First-principles data

ωB97M-V/C-PCM//B3LYP-D4 run on the aqueous oxidation of the Si-Si bond of SiH2(OH)-Si(SiH3)3 (a cluster model of silicon) by H2O2, 3 further explicit waters, etchant at 1 mol/L, multistep oxidation (remark: this method missed its lab check) finished: ΔG‡ at 25 °C (maximum rise in G from the reactants or any prior minimum) = 86.2 kJ mol⁻¹, common logarithm of the transition-state theory (TST) rate per bond per second in 1 molar etchant at 25 °C = -2.3
ωB97M-V/SMD//B3LYP-D4 run on aqueous HF/acetic acid etch step that breaks the Si-O bond of the SiO2 model cluster SiF3-OSi(OH)3, associative mechanism, 3 additional explicit waters, preformed etchant complex at 1 mol/L (remark: this method missed its lab check) finished: ΔG‡ at 25 °C (maximum rise in G from the reactants or any prior minimum) = 25.1 kJ mol⁻¹, log10(k_Eyring/s⁻¹) per bond at 25 °C with 1 mol/L pre-associated etchant = 8.4
r2SCAN-D4/SMD//B3LYP-D4 run on wet-etch step in which H3PO4 in water breaks the Si-O bond of the SiO2 cluster model Si(OSiH3)3-OH, extra explicit waters: 3, etchant: 1 M, mechanism: associative, path: alternative to the lowest found (remark: this method missed its lab check) finished: ΔG‡ at 25 °C (maximum rise in G from the reactants or any prior minimum) = 64.7 kJ mol⁻¹
r2SCAN-D4/SMD//B3LYP-D4 run on Ge-Si bond breaking by OH⁻(aq) in SiGe modeled as a Ge(GeH3)(SiH3)(OH)-SiH3 cluster, 3 added explicit waters, c(etchant) = 1 mol/L, direct no-adduct path instead of the lowest path located (remark: this method missed its lab check; rough, as a constrained structure stands in for a saddle; ωB97M-V's barriers for Ge and SiGe are far above those from measured etch rates) finished: ΔG‡ at 25 °C (maximum rise in G from the reactants or any prior minimum) = 92.7 kJ mol⁻¹